Calculations on Nd<sub>3</sub>ZnN(100) surface (space group Pm-3m, No. 221) with r²SCAN (remark: on the Nd2N side of (100), with the saddle 0.04 eV below the gas) yield a DFT-r2SCAN reaction barrier for H<sub>2</sub> dissociation starting from the free molecule and clean surface of 0 eV.
Calculations on LiGe<sub>3</sub>SbTe<sub>5</sub>(11-20) surface (space group R3m, No. 160) with r²SCAN (remark: on (11−20), next to Sb and Te) yield a DFT-r2SCAN reaction barrier for H<sub>2</sub> dissociation starting from the free molecule and clean surface of 0.86 eV and a transition-state (TS) energy for H<sub>2</sub> splitting at the r2SCAN level of 0.86 eV.
With r²SCAN, we obtain for the (010) surface of CaIrO3 (space group Cmcm) (remark: on (010), next to Ca and O) a DFT-r2SCAN reaction barrier for H<sub>2</sub> dissociation starting from the free molecule and clean surface of 0.125 eV, a r2SCAN activation energy for dissociation of adsorbed H<sub>2</sub> of 0.28 eV, a transition-state (TS) energy for H<sub>2</sub> splitting at the r2SCAN level of 0.13 eV and a r2SCAN dissociative adsorption energy of H<sub>2</sub> (adjacent fragments) of -0.74 eV.
With r²SCAN, we obtain for Cu<sub>5</sub>Al(0001) surface (space group P-62m, No. 189) (remark: on the Cu side of (0001), next to Cu) a DFT-r2SCAN reaction barrier for H<sub>2</sub> dissociation starting from the free molecule and clean surface of 0.35 eV, a transition-state (TS) energy for H<sub>2</sub> splitting at the r2SCAN level of 0.35 eV and a r2SCAN dissociative adsorption energy of H<sub>2</sub> (adjacent fragments) of -0.42 eV.
With r²SCAN, we obtain for Zr<sub>3</sub>V<sub>3</sub>C(111) surface (space group Fd-3m, No. 227) (remark: on the Zr side of (111), with the saddle 0.07 eV below the gas) a DFT-r2SCAN reaction barrier for H<sub>2</sub> dissociation starting from the free molecule and clean surface of 0 eV.
Calculations on the (103) surface of ScTa2C3 (space group Immm) with r²SCAN (remark: on (103), next to C and Ta) yield a DFT-r2SCAN reaction barrier for H<sub>2</sub> dissociation starting from the free molecule and clean surface of 0.41 eV, a r2SCAN activation energy for dissociation of adsorbed H<sub>2</sub> of 0.54 eV, a transition-state (TS) energy for H<sub>2</sub> splitting at the r2SCAN level of 0.41 eV and a r2SCAN dissociative adsorption energy of H<sub>2</sub> (adjacent fragments) of 0.02 eV.
With r²SCAN, we obtain for CrB-type tantalum monoboride(010) surface (remark: on (010), nearest to Ta) a DFT-r2SCAN reaction barrier for H<sub>2</sub> dissociation starting from the free molecule and clean surface of 0.01 eV and a r2SCAN dissociative adsorption energy of H<sub>2</sub> (adjacent fragments) of -2.07 eV.
With r²SCAN, we obtain for the (001) surface of CuIn3Sb2Te2 (space group P-4m2) (remark: on (001), next to Cu and Te) a DFT-r2SCAN reaction barrier for H<sub>2</sub> dissociation starting from the free molecule and clean surface of 1.805 eV, a r2SCAN dissociative adsorption energy of H<sub>2</sub> (adjacent fragments) of 1.74 eV and a transition-state (TS) energy for H<sub>2</sub> splitting at the r2SCAN level of 1.80 eV.